Computed values

compound	symmetry	system	theory	remark	result
NbN	P-6m2	interstitial Ir	optB86b-vdW on r2SCAN geometries	not checked against measurements	dissolution energy of Ir, referenced to bulk Ir 11.18 eV
indium-doped ZrO$_2$ in the polar Pca2_1 phase, In on 6.25% of cation sites with compensating V_O on 1.56% of O sites	-	(111) layer under equibiaxial strain of +2%, one Zr$_{30}$In$_2$O$_{63}$ special quasi-random cell, domain-wall-free switching through Pbcm with oxygen displaced across the cation layers	DFT (r2SCAN)	the same calculation in r2SCAN+rVV10 missed its lab check; real films switch at far lower fields	ideal coercive field from the steepest point of the switching energy profile, forward 15.8 MV/cm; E$_c$,int from the path's maximum slope, backward direction 16.6 MV/cm
Si(100)-(2×1):Cl with one Cl per dimer Si atom	-	one impact of a neutral 75 eV Ar atom, normal incidence, aimed at a point 0.1 Å from the middle of the widest gap between the top atoms, trajectory passing 1.90 Å from a Si atom 1.2 Å below the top and 0.15 Å from a Si atom 2.5 Å below the top, slab at 0 K, depth measured down from the host's highest atom, negative above it	r2SCAN molecular dynamics	one trajectory, not a mean	substrate kinetic energy E$_k$ at 0.7 fs 0.00 eV; substrate kinetic energy E$_k$ at 4.1 fs 0.00 eV; substrate kinetic energy E$_k$ at 7.5 fs 0.00 eV; substrate kinetic energy E$_k$ at 10.9 fs 0.01 eV; substrate kinetic energy E$_k$ at 14.4 fs 0.04 eV; substrate kinetic energy E$_k$ at 17.8 fs 0.09 eV
the reaction Rh(C2H4)2(acac)* + O* → Rh(C2H4)2* + CH3C(O)2CHC(CH3)O* on Rh(111) precovered with 7.6 O per nm²	-	1.57 nm² cell, acac: acetylacetonate	harmonic transition-state theory on r2SCAN+rVV10//rev-vdW-DF2	the same calculation in rev-vdW-DF2 missed its lab check on clean surfaces' barriers; the layer has a lower arrangement that the search missed; the barrier may be too high, as the path starts above the reactants' lowest state; the layer rearranges into a higher form than its reference, and a lower one may exist; the search may have missed a lower arrangement of the layer; the barrier may be too low, as DFT didn't follow the whole path; DFT didn't follow the whole path; the slab's lower magnetic state isn't used; may be too fast, as any rise to the separated fragments isn't counted	base-10 logarithm of the per-site forward rate constant in s⁻¹ at 200 °C and unit coverages -3.8; base-10 logarithm of the per-site forward rate constant in s⁻¹ at 300 °C and unit coverages -1.1; base-10 logarithm of the per-site forward rate constant in s⁻¹ at 400 °C and unit coverages 0.8
decomposition of surface-bound MoO$_2$I to surface-bound MoOI and oxygen adatom on Mo(111)	-	-	harmonic transition-state theory on RPBE//rev-vdW-DF2	-	log10 of the backward rate constant in site⁻¹ s⁻¹ at 300 °C and unit coverages 9.4
cubic AlMo$_3$	Pm$\bar{3}$n, cubic	vacancy-assisted Sb migration, from substitutional Sb on the Mo sublattice plus an Mo vacancy, the most stable pair having Sb on an Al site	DFT (r2SCAN)	not checked against measurements; an upper bound; activation energies built on it missed their lab check	barrier to long-range 3D migration 3.77 eV; maximum saddle-point energy of the dopant-moving jumps, with the lowest dopant–vacancy pair as zero 2.03 eV
pristine bixbyite Y$_2$O$_3$(111) surface	-	reaction Y* + 3 HCl(g) + 2 THF(g) → Y vacancy holding 3 H + YCl3(THF)2(g) at a top Y atom (originally bonded to 5 O), surface unit cell of 1.94 nm²	RPBE//r2SCAN+rVV10	not checked against measurements	net reaction energy per atom removed -2.43 eV
adsorbate-free Ru(0001)	-	band of the C-H stretch of CH bonded to two C and Ru (the higher in wavenumber of 2 such; 5 modes per cell) at the reacting site after the step RuCp2 → Ru(C5H5)* + C5H5*, 1.0 nm² supercell	rev-vdW-DF2	the product may have lower forms	mean bond length ⟨r⟩ of the stretching bonds 1.089 Å
HfSiO4	I41/amd	Mn on Hf's site, charge 0, spin 3/2, about C2v symmetry, nucleus: Hf with 8 O at 2.09 to 2.27 Å, 3.47 Å from the atom with the most spin, mean of 2 alike	PBEsol on HSE06 geometries	hardly checked against measurements for such a metal; the isotropic part lacks core polarization	isotropic hyperfine coupling constant of ¹⁷⁷Hf 2.25 MHz; dipolar ¹⁷⁷Hf hyperfine coupling constant T (A∥ = a$_{iso}$ + 2T) 0.23 MHz
adsorbate-free Cu(111)	-	surface Cu atom (bonded to 9 Cu, and to Cl and W of the adsorbate; 0.1 Å above the adsorbate-free surface's top heavy atom; one of 2 alike) beside intact adsorbed WCl5, surface coverage 1.14 nm⁻²	r2SCAN on r2SCAN+rVV10 geometries	may be in another magnetic state	ground-state Bader charge of Cu 0.09 e; final-state partial charge on Cu from Bader analysis, including the charge of the core hole 0.61 e
β-Si$_3$N$_4$	-	complex of a N-site vacancy and a C atom occupying a Si lattice site, N site type: 3 × Si at mean 1.74 Å, spin polarization 1 μB at q = 0 and 0 μB at q = -1, metastable minimum used for q = 0	hybrid DFT (HSE06)	such values missed their lab check	E(q = 0, R$_{eq}$ of q = -1) − E(q = 0, R$_{eq}$ of q = 0) 1.14 eV; Huang-Rhys parameter for charge state 0, from the relaxed geometry of charge state -1 16; effective mode energy in charge state 0, one-dimensional 0/-1 configuration coordinate 66 meV; E(q = -1, R$_{eq}$ of q = 0) − E(q = -1, R$_{eq}$ of q = -1) 1.01 eV; Huang-Rhys parameter for charge state -1, from the relaxed geometry of charge state 0 12; effective mode energy in charge state -1, one-dimensional 0/-1 configuration coordinate 74 meV
α-cristobalite SiO2(101) with 4.9 single silanols per nm²	-	band of the bend of OH bonded to Si (mixed with the Si-O stretch of OH bonded to Si; motion of the slab's own bonds; the lower in wavenumber of 2 such; 2 modes per cell) at the reacting site after the step O-SiMe3* + AlCl3 → O-AlCl2* + SiMe3Cl (earlier: SiMe3(NMe2) binds at O-H and loses NMe2 as HNMe2), 1.6 nm² cell	DFT (PBEsol)	not checked against measurements; the product may have lower forms; rough, from few k-points	IR intensity per cell summed over both in-plane directions 86 km/mol
W	Im$\bar{3}$m, cubic	ordered Mo-for-W substitution (1 per 16 W sites), neutral W$_{15}$Mo supercell, space group Pm-3m, uniaxial tension along [100], transverse stresses relaxed	RPBE	not checked against measurements; earlier instabilities weren't tested	tensile σ$_{ideal}$ (first true-stress peak) 27.4 GPa; engineering strain corresponding to the ideal tensile strength 15 %
amorphous oxide with a metal composition of In:Ga:Zn = 2:3:1	-	Ga atom (bonded to 5 O; 2.88 Å from the defect) at an O vacancy holding two H (charge +2; as one H on metal and a hydroxyl; the missing O was bonded to 1 In and 2 Ga; nearest metals Ga at 1.8 Å, In at 2.2 Å, Ga at 2.5 Å, Ga at 3.4 Å and Ga at 3.8 Å)	DFT (r2SCAN)	such values missed their lab check; a learned potential made the glass	gallium-71 quadrupolar coupling C_Q 8.6 MHz; quadrupolar asymmetry parameter η$_Q$ 0.82
amorphous InGaZnO$_4$ slab bearing 6.9 OH per square nanometer of surface	-	band of the umbrella of CH3 bonded to C (mixed with the wag of CH2 bonded to C and O; 3 modes per cell) at the reacting site after the step O-H* + Si(OEt)4 → O-Si(OEt)3* + EtOH, 1.2 nm² supercell	DFT (PBEsol)	such values missed their lab check in r2SCAN+rVV10; one small patch, and a learned potential made the glass; the product may have lower forms	ω$_{harm}$ (intensity-weighted mean) 1337 cm-1
alpha-Al$_2$O$_3$	-	W atom occupying an Al lattice site, M$_{tot}$ = 0 μ_B at q = -3, M$_{tot}$ = 1 μ_B at q = -4	DD-r2SCAN	one charge is never the lowest (negative U); a lower electronic state was found; an unsure charge correction; one vibration describes it poorly; a lower state was found; from an extrapolated curve; such barriers missed their lab check, and real ones can be far lower	Marcus barrier for conduction-band electron capture by the -3 charge state 0.05 eV
cubic C	Fd$\bar{3}$m, cubic	Mg–vacancy pair, charge -3, spin 1/2, about Ci symmetry, nucleus: Mg with 6 C at 2.05 to 2.07 Å, part of the defect, 2.06 Å from the atom with the most spin	DD-PBE0 on HSE06 geometries	-	²⁵Mg quadrupolar coupling constant C$_Q$ -9.39 MHz; Voronoi spin population of the atom 0.027 electrons
α-quartz GeO$_2$	P3$_1$21, trigonal	complex of a F atom occupying an O lattice site and an Al atom occupying a Ge lattice site, charge +1, spin 1/2, about C1 symmetry, nucleus: Ge with 4 O at 1.73 to 1.74 Å, 3.54 Å from the atom with the most spin	DD-PBE0 on HSE06 geometries	HSE06, which gave the structure, may spread the hole too far	e²qQ/h of ⁷³Ge -8.37 MHz; Voronoi spin population of the atom -0.001 electrons
perovskite (BaTiO$_3$)_8 containing 1 Ba-site Sr and 1 Ti-site Hf	-	1 SQS cell, unstressed, sp. gr. R3m, a$_{pc}$ ≤ b$_{pc}$ ≤ c$_{pc}$, monodomain, 0 K, const. strain	DFT (PBEsol)	the same calculation in r2SCAN+rVV10 missed its lab check; the cell is polar, so this may be a frozen ferroelectric's response	smallest principal component of the static permittivity tensor 34.7; middle eigenvalue of ε$_{static}$ 55.0; static dielectric constant ε$_s$ (largest principal component) 55.0
cubic ordered Ga$_{0.875}$Al$_{0.125}$As	F$\bar{4}$3m, cubic	Bi atom occupying an Al lattice site, ordered phase of the alloy	DD-RSH-CAM	spin-orbit coupling matters here, and is left out	(+2/+1) double donor level above the valence band 0.46 eV; (+2/+1) double donor level below the conduction band 1.25 eV; (+1/0) donor level above the valence band 0.94 eV; (+1/0) donor level below the conduction band 0.76 eV
reaction (Cp)* → cyclo[CCHCHCHCH]* + H* on Mo/N-terminated β-Mo2N(001)	-	-	optB88-vdW//rev-vdW-DF2	not checked against measurements	ΔE$_{rxn}$ (species adsorbed separately) -0.14 eV
gas-phase reaction between Ti(CH$_3$)Cl$_3$ and SiH$_3$ yielding Ti(CH$_3$)Cl$_2$ and SiH$_3$Cl by abstraction	-	-	CCSD(T)//ωB97X-D3(BJ)	the same calculation in ωB97M-V missed its lab check on transition metals' reaction enthalpies	enthalpy change from reactants to products at 298 K -40.2 kJ/mol
reaction Co(CO)$_2$* → Co(CO)* + CO* on Al/Co-terminated CoAl(110) precovered with 5.5 AlCl per nm²	-	0.91 nm² surface supercell	harmonic transition-state theory on rev-vdW-DF2	this method missed its lab check on clean surfaces' barriers; the layer rearranges into a higher form than its reference, and a lower one may exist; no saddle, as the path falls straight to the products	log₁₀ of the forward rate constant k$_f$ (s⁻¹) at 200 °C 12.5; log₁₀ of the forward rate constant k$_f$ (s⁻¹) at 300 °C 12.5; log₁₀ of the forward rate constant k$_f$ (s⁻¹) at 400 °C 12.5
AlN(10$\bar{1}$0) fully covered with Al-NH$_2$ and N-H groups (one NH$_2$ per top Al, one H per top N)	-	N atom (in C6H18N3Sn; bonded to 2 C and Sn; accepting an H bond from N) of the adsorbed product of the step N-H* + Sn(NMe2)4 → N-Sn(NMe2)3* + HNMe2, surface coverage 1.08 nm⁻²	PBEsol ΔSCF on r2SCAN+rVV10 geometries	its lab check passed, but had no case like this; the product may have lower forms	binding energy E$_b$ of the nitrogen 1s level with respect to the vacuum level of the surface without adsorbates (calibrated to one measured line) 401.95 eV; XPS chemical shift of N 1s from the substrate component 1.01 eV
gas-phase insertion TS for TiBr$_4$ + GeH$_2$ → Ti(GeH$_2$Br)Br$_3$	-	on the singlet surface	ωB97X-D3(BJ)	-	bond-breaking Ti···Br distance 2.34 Å; Ti–Br Mayer BO (bond being broken) 1.06; r_Ti–Ge (forming bond) 3.73 Å; Mayer bond order of the forming Ti-Ge bond 0.04; r_Ge–Br (forming bond) 2.80 Å; Mayer bond order of the forming Ge-Br bond 0.28
porous organosilicate glass (SiCOH) with two methyl groups to three Si (modelled as Si27C18O45H54)	-	reaction Si-CH3 + HBr → Si-Br + CH4 of one molecule with one Si-CH3 bond, at one 1.84 Å bond picked as typical, with the attacked Si bonded to 3 O and 1 C, and the leaving C to 3 H and 1 Si at angles of 110°, 111° and 112° to the bond, in the product	r2SCAN+rVV10	the glass is a bond-switching model	d(Si–Br) between the attacked atom and the Br from the molecule 2.21 Å
gas-phase dissociation Si(NH2)(OMe)3 → Si(NH2)(OMe)2 + OCH3	-	-	CCSD(T)//ωB97X-D3(BJ)	not checked against measurements	bond strength (BDE, 0 K) 5.38 eV
the gas-phase ligand exchange Zr(N(CH3)2)4 + SiH2Cl2 → Zr(N(CH3)2)3Cl + SiH2ClN(CH3)2	-	-	PBE0-D3(BJ)//ωB97X-D3(BJ)	not checked against measurements	enthalpy change at 298 K from the separated reactants to the singlet activated complex of step 2 of 2 -42.8 kJ/mol
wurtzite AlN with Zn on 4.17% of the cation sites and Sn on 4.17% of the cation sites	-	stress-free, one quasi-random Al44Zn2Sn2N48 cell, lowest unconstrained path found for polarization reversal in 48 formula units	r2SCAN+rVV10	-	V/N$_{cation}$ at the transition state 21.62 Å3; saddle-point c/a ratio 1.620; calculated E$_g$ (at the transition state) 3.5 eV
Si adatom on Ni/Si-terminated δ-Ni2Si(001)	-	most stable termination, unreconstructed	RPBE	the same calculation in r2SCAN missed its lab check on pure metals' adatoms; its lowest form is Ni vacancy plus Si adatom plus Ni adatom; this ideal face wouldn't be stable in equilibrium	transition-state energy relative to the unreconstructed defect for migration perpendicular to [010] 0.65 eV
ZrO$_2$($\bar{1}$11) (monoclinic, fluorinated surface, 18.0 F/nm²)	-	top Zr atom (originally bonded to 6 F; already out on the surface, 6.4 Å from its lattice site) carrying 1 CH3 (the surface has 1 F fewer), restructured surface, 1.33 nm² supercell	r2SCAN+rVV10	includes a rearrangement of the surface; the surface has many rebuilt forms, and lower ones may exist; the surface is metastable, as it has a lower form	Bader charge on Zr 2.64 e; net Bader charge of all ligands -0.38 e; outward displacement Δz of the zirconium atom -2.68 Å; shortest bond distance from the Zr atom to the surface 2.04 Å; number of surface bonds retained by the Zr atom 7
single Si vacancy in the near-interface region of Si$_2$N$_2$O on (001)-oriented Si	-	5.0 Å inside the Si as measured from interface 2, site with 4 bonds to Si, E$_F$ = 0 (VBM of Si), relative to elemental Si	HISS	one site in one model; its rebonding leaves an atom further out short of a bond; not converged with the cell's size; not checked against measurements	ΔE$_f$, charge state +2 3.56 eV